Simulation summary

WTi3O8 in P2/m, No. 10, strained +2.25% in shear between [010] and [001]; PBE; calculated energy gap: 0.00 eV
BaAl2ZrO6 in R32, No. 155; HSE06@PBE; calculated energy gap: 5.00 eV
HgZnS2 in Cm, No. 8; HSE06@PBE; calculated energy gap: 1.46 eV
TaNb2VO10 in Amm2, No. 38, under biaxial strain of -1% in the (100) plane; PBE; calculated energy gap: 1.88 eV